Simulation summary

We ran DFT (LDA) on anatase TiO₂:Mg,Ta (4 Mg and 8 Ta at Ti sites, 12-formula-unit cell) (fully optimized lattice, most stable atomic arrangement found) (remark: the same calculation in r2SCAN+rVV10 missed its lab check; these methods wrongly put other TiO2 phases below rutile) and found that its energy relative to the rutile phase is 94.2 meV per formula unit.